DFT results

| Crystal | Space group | Case | Functional | Nearest-neighbour Na–O distance, charge state +1 [Å] | Na displacement from the ideal lattice site, charge state +1 [Å] | Nearest-neighbour Na–O distance, charge state 0 [Å] | Na displacement from the ideal lattice site, charge state 0 [Å] |
|---|---|---|---|---|---|---|---|
| Aurivillius-phase SrBi2Ta2O9 | Cmc21 | Na on Sr's site | r²SCAN | 2.44 | 0.17 | 2.48 | 0.19 |